According to PBEsol, a neutral B vacancy in AlBP2 (P-4m2) (32-atom cell) has a mean outward relaxation of the nearest neighbours around the defect of 0.012 angstrom and a maximum host-atom displacement of 0.144 angstrom.

According to r2SCAN, a neutral Cd monovacancy (site 1 of 6) in Cd3SSe2 (Cm, no. 8) (supercell of 36 atoms) has a mean outward relaxation of the nearest neighbours around the defect of -0.134 angstrom and a maximum host-atom displacement of 0.222 angstrom.

According to r2SCAN, a neutral As-on-Ga antisite in GaAl3As3Sb (R3m, no. 160) (supercell of 32 atoms) has a mean outward relaxation of the nearest neighbours around the defect of 0.124 angstrom and a maximum host-atom displacement of 0.193 angstrom.

According to PBEsol, a neutral Si-on-Ge antisite (site 2 of 3) in Ge3Si5 (Pmm2, no. 25) (supercell of 32 atoms) has a mean outward relaxation of the nearest neighbours around the defect of -0.037 angstrom and a maximum host-atom displacement of 0.039 angstrom.